[EAM (force field)] L12 Fe3Pt (space group Pm-3m), (111) surface, 8.6 Å film: surface energy per unit area = 2.09 J m-2
[DFT (PBE)] hexagonal Mo3NbS8 (space group P-6m2), Vac_{Mo}^{0} defect (site 1 of 2), 36-atom cell, chemical potentials of the pure elements (remark: doubtful: it includes the strain energy of another functional's geometry): defect formation enthalpy ΔHf = 6.73 eV
[PBE+D2] hexagonal MoSeTe (space group P-6m2), vanadium substituting for Mo (next to 6 Se), 12.5% V substitution: calculated energy gap between occupied and unoccupied states = 0.000 eV
[PET-MAD-S 1.6 (machine-learned potential)] rhombohedral YKS2 (space group R-3m), (11-20) face, slab thickness = 8.1 Å: surface energy per unit area = 0.77 J m-2
[DFT-LDA] monoclinic GaInAl2N4 (space group Pm): mixing energy relative to In3GaN4 and Al3GaN4 in the Pm structure = 33.46 meV atom⁻¹
[DFT (PBEsol)] cubic Si4GeC3 (space group P-43m), H_{C} defect, 16.7% H substitution: average distance from the dopant site to its 4 nearest neighbors = 2.216 Å, atomic volume change ΔΩ/Ω0 = 1.657 %
[DFT (PBE)] monoclinic GeSi2N4 (space group Cc), Vac_{Si}^{0} defect (site 1 of 2), 28-atom host supercell: average displacement of first-nearest-neighbor atoms away from the defect site = 0.185 Å, maximum atomic displacement in the host lattice = 0.278 Å
[DFT (PBEsol)] MgZnO2 (space group Pmc21), Cu substituting for Zn, 1 in 8: net spin magnetic moment per cell = 1 μB, maximum site-projected spin moment = 0.580 μB
[DFT (r2SCAN)] monoclinic SnCoNa2O4 (space group C2/m) (remark: doubtful): hole effective mass (harmonic mean over directions) = 5.854 mₑ
[DFT (PBE)] SnZrHfS6, two-dimensional crystal: EA = 5.87 eV
[GFN1-xTB (tight binding)] C (space group Fd-3m), neutral C vacancy, 54-atom cell: calculated largest energy gap near the Fermi level = 4.928 eV, calculated energy gap between occupied and unoccupied states = 0.000 eV [experiment: undoped C (diamond, Fd-3m): band gap 5.5 eV (300 K)]
[PET-MAD-S 1.6 (machine-learned potential)] trigonal Ga3As2Sb (space group P3m1), S_{Sb} defect (site 2 of 2), 1 out of 6: energy of substitution = -0.58 eV